DFT results

Calculations on a substitutional Co impurity at the Zr site in monoclinic ZrO2 (charge -1, spin 2, about C1 symmetry, nucleus: Zr with 7 O at 2.05 to 2.29 Å, 3.82 Å from the atom with the most spin) with PBEsol on HSE06 geometries yield a net unpaired spin inside the atomic Voronoi polyhedron of 0.015 electrons.

Calculations on a substitutional Fe impurity at the Si site in 3C-SiC (F-43m) (3C polytype, charge -1, spin 5/2, about Td symmetry, nucleus: Fe with 4 C at 2.00 to 2.01 Å, part of the defect and with the most spin) with DD-PBE0 on HSE06 geometries yield a net unpaired spin inside the atomic Voronoi polyhedron of 3.807 electrons.

With DD-PBE0 on HSE06 geometries, we obtain for a substitutional Pd impurity at the Ga site in zinc-blende GaP (charge 0, spin 3/2, about Td symmetry, nucleus: P with 4 Ga at 2.36 to 2.37 Å, 5.94 Å from the atom with the most spin, mean of 12 alike) (remark: the ground state is unsure) a net unpaired spin inside the atomic Voronoi polyhedron of 0.032 electrons.

Calculations on a pair made of a substitutional Li impurity at the Al site and a substitutional Y impurity at the Al site in wurtzite AlN (P63mc) (charge -1, spin 1/2, about Cs symmetry, nucleus: Y with 5 N at 2.15 to 2.70 Å, part of the defect, 2.16 Å from the atom with the most spin) with r2SCAN on HSE06 geometries yield a net unpaired spin inside the atomic Voronoi polyhedron of 0.018 electrons.

With DD-PBE0 on HSE06 geometries, we obtain for a pair made of a substitutional Zn dopant and a Cr interstitial in diamond cubic Si (Fd-3m) (charge +1, spin 3/2, about C3v symmetry, nucleus: Si with 4 Si at 2.34 to 2.40 Å and 1 Cr at 2.57 Å, 2.57 Å from the atom with the most spin, mean of 3 alike) (remark: may be spin-contaminated) a net unpaired spin inside the atomic Voronoi polyhedron of 0.056 electrons.

Calculations on C on O's site next to Ta on Hf's site in monoclinic HfO2 (P21/c) (charge -2, spin 1/2, on the O site with 4 Hf at a mean 2.20 Å, about C1 symmetry, nucleus: Ta with 1 C at 2.03 Å and 6 O at 2.08 to 2.28 Å, part of the defect and with the most spin) with DD-PBE0 on HSE06 geometries yield a net unpaired spin inside the atomic Voronoi polyhedron of 0.599 electrons.

With DD-PBE0 on HSE06 geometries, we obtain for a substitutional vanadium impurity at the Si site in β-Si3N4 (charge -1, spin 1, about Cs symmetry, nucleus: Si with 4 N at 1.67 to 1.75 Å, 3.07 Å from the atom with the most spin, mean of 2 alike) a net unpaired spin inside the atomic Voronoi polyhedron of 0.008 electrons.